Simulation summary

tetragonal HfZr₃Au₂(1 1 0) in P4mm, 6.9 Å slab by r²SCAN → work function 3.80 eV
tetragonal CaNiSiGe₂(1 0 0) in I4mm, 4.2 Å slab by TM → work function 4.16 eV
In₅Ge, (010) slab, ca. 8 Å thick, outermost indium exchanged for aluminum by SG4 → work function 4.08 eV
tetragonal TaRuAu(1 0 0) in I4mm, 13.2 Å slab by LDA → work function 4.43 eV